A C atom (in CH3; bonded to 3 H, and to 3 Mo of the surface) of the adsorbed product of the step OMe* → O* + CH3* (earlier: OMe is adsorbed alone) on bare Mo(110) surface (surface coverage 0.89 nm⁻²) was studied in r2SCAN ΔSCF on r2SCAN+rVV10 geometries (remark: not checked against measurements; the product may have lower forms), where its core-level C 1s binding-energy shift (relative to C bonded to 3 H and O in gaseous MeOH, after adding the adsorbate-free surface's work function) equals -3.75 eV, its initial-state part of the C 1s shift (relative to C bonded to 3 H and O in gaseous MeOH, after adding the adsorbate-free surface's work function) equals 0.28 eV and its final-state (screening) part of the C 1s shift (relative to C bonded to 3 H and O in gaseous MeOH, after adding the adsorbate-free surface's work function) equals -4.03 eV.
CF2 adsorbed on Si(100)-(2×1) with one NH2 and one H per dimer, all NH2 on the same side of the row (coverage 0.85 per nm², reacted: CHF2 (with H from the surface, on N)) was studied in rev-vdW-DF2//r2SCAN+rVV10 (remark: not checked against measurements; other products may be lower), where its reactive adsorption energy from the gas (negative if exothermic) equals -2.81 eV.
Within rev-vdW-DF2//r2SCAN+rVV10, the reaction O-H* + RuCpEt(CO)2 → O-Ru(C5H5)(CO)2* + C2H6 (RuCpEt(CO)2 = dicarbonyl(cyclopentadienyl)(ethyl)ruthenium) at a full inhibitor layer of (dimethylamino)trimethylsilane (bound by SiMe3(NMe2) + H* → SiC3H9* + C2H7N; 2.8 per nm²) on amorphous SiO2 with 4.1 OH per nm² (1.45 nm² cell) (remark: not checked against measurements; from a constrained structure, not a true saddle; one patch of a glass that a learned potential made; the slab has a lower form) is found to have an energy of the transition state with respect to the separated reactants of 3.45 eV, a barrier height measured from the adsorbed state of 3.94 eV and a change in transition-state energy due to the inhibitor (inhibited − uninhibited, most favorable site on each) of 3.31 eV.
Ti substituting for Si at the asymmetric 82° grain boundary (-1 3 -2)/(-1 0 1) in C54 TiSi2 (lowest arrangement found, 4.97 antisite atoms per nm², with a the shortest axis and c the longest) was studied in PBEsol + Landauer transport (remark: the same calculation in r2SCAN missed its lab check on pure metals' clean boundaries; a lower structure may exist; without spin, though a magnetic state lies lower), where its specific resistance equals 2.27 fΩ m², its mean electron reflection probability for incidence from the (-1 3 -2) grain equals 58.6 %, its mean electron reflection probability for incidence from the (-1 0 1) grain equals 59.6 % and its area-normalized Landauer conductance equals 0.2605 ×10¹⁵ S/m².